Simulation summary

Ga$_2$O$_3$ in the amorphous phase, Ga atom (bonded to 5 O; 3.56 Å from the defect) at an O vacancy holding one H (charge +1; as H on metal; the missing O was bonded to 3 Ga; nearest metals Ga at 1.7 Å, Ga at 1.9 Å, Ga at 2.5 Å, Ga at 3.1 Å and Ga at 3.5 Å)
functional: LAK on r2SCAN geometries
remark: such values missed their lab check; a learned potential made the glass
quadrupole coupling C_Q of ⁷¹Ga: -12.4 MHz